DFT results

Task: estimate the r2SCAN+D3(BJ)-ATM result for a calcium substitutional on potassium (CaK) (9-fold site) in KInBr<sub>3</sub> (space group P-3, no. 147) (substitution level 1/8).
Answer: calculated maximum bandgap in the neighbourhood of the Fermi energy 1.942 eV and calculated electronic gap between occupied and empty levels 0.326 eV

Task: estimate the HSE06+D3(BJ) result for a fluorine substitutional on chlorine (FCl) in ZrI<sub>2</sub>Cl (space group Amm2, no. 38) (doped with 12.5% fluorine) (remark: doubtful).
Answer: calculated maximum bandgap in the neighbourhood of the Fermi energy 0.921 eV and calculated electronic gap between occupied and empty levels 0.921 eV

Q: What does r2SCAN give for neutral antisite cesium on the rubidium sublattice (CsRb) in ordered Cs<sub>0.5</sub>Rb<sub>0.5</sub>C (space group Pnma, no. 62) (cell size N<sub>atoms</sub> = 32)?
A: The calculated maximum bandgap in the neighbourhood of the Fermi energy is 3.731 eV and the calculated electronic gap between occupied and empty levels is 3.731 eV.

Q: What does DD-r2SCANH give for β-cristobalite silicon(IV) oxide (space group I-42d, no. 122)?
A: The calculated maximum bandgap in the neighbourhood of the Fermi energy is 10.75 eV and the calculated electronic gap between occupied and empty levels is 10.75 eV.
Experiment gives SiO2 (quartz, P3121) a band gap of 9.0 eV (approximate).